Simulation summary

We ran r2SCANh on monoclinic B3AlNAsP2 [Pm] and found that its energy of mixing from B3AlNP3 and B3AlNAs3 in the Amm2 structure is 23.15 meV/atom.